Calculated properties

## face-centred cubic Rh(111) / Si / face-centred cubic Rh(111) stack with Si at 12.4 × 10¹⁴ cm⁻², order bottom → top, close-packed rows parallel, leads in twin relation
r²SCAN results
remark: this method missed its lab check; an idealized interface; it has moments that may be an artifact; a lower structure may exist
work of separation (at the weakest cut): 3.60 J/m²

## the (401) twin boundary in β-Ga2O3
HSE results
remark: not checked against measurements
work of separation: 1.31 J/m²

## twin boundary on (331) in the C54 phase of TiSi₂, lattice parameters labelled so that a < b < c
GGA-PBEsol results
remark: not checked against measurements
work of separation: 3.54 J/m²

## Σ9 (110) twist grain boundary in fcc Cu
RPBE results
remark: not checked against measurements; the cut leaves faces that lie above the crystal's plain ones
work of separation: 1.97 J/m²

## the (103) twin boundary in MnP-type NiSi
r²SCAN results
remark: not checked against measurements; a lower structure may exist; the cut leaves faces that lie above the crystal's plain ones
work of separation: 3.76 J/m²

## the Σ15 (5-12)[11-2] symmetric tilt grain boundary in fcc Al
GGA-PBEsol results
remark: not checked against measurements
work of separation: 1.80 J/m²

## m-HfO₂ (201) twin boundary
GGA-PBEsol results
remark: not checked against measurements; the cut leaves faces that lie above the crystal's plain ones
work of separation: 2.55 J/m²

## Al₃Sc(111)/O/Al₃Sc(111) contact (L1_2 leads, 15 O atoms/nm²), order bottom → top, close-packed rows parallel, leads in twin relation
GGA-PBEsol results
remark: the same calculation in r2SCAN missed its lab check; an idealized interface; the parted faces rebuild; a lower structure may exist
work of separation (at the weakest cut): 1.41 J/m²

## CSL Σ5 symmetric tilt grain boundary on (210), tilt axis [001], in fcc Ag
r²SCAN results
remark: not checked against measurements
work of separation: 1.65 J/m²

## Σ11 (110)/(-7 -7 12)[1-10] asymmetric tilt grain boundary in bcc W
RPBE results
remark: not checked against measurements
work of separation: 3.96 J/m²

## Σ5 (310)[001] symmetric tilt grain boundary in rock-salt TiN
r²SCAN results
remark: not checked against measurements
work of separation: 2.00 J/m²

## Σ41 (910)[001] symmetric tilt grain boundary in fcc Ir
GGA-PBEsol results
remark: not checked against measurements
work of separation: 4.88 J/m²

## (10-14)[1-210] STGB in hcp Re
r²SCAN results
remark: not checked against measurements
work of separation: 5.46 J/m²

## Σ43 (556)[1-10] symmetric tilt grain boundary in bcc Mo
RPBE results
remark: not checked against measurements
work of separation: 3.80 J/m²

## the (21-33) twin boundary in WC-type WC
RPBE results
remark: not checked against measurements
work of separation: 3.96 J/m²

## 6.9 O atoms per nm² between two CsCl-type NiAl(110) crystals, stacking from bottom to top, close-packed rows parallel
RPBE results
remark: the same calculation in r2SCAN missed its lab check; an idealized interface; the parted faces rebuild
work of separation (at the weakest cut): 2.13 J/m²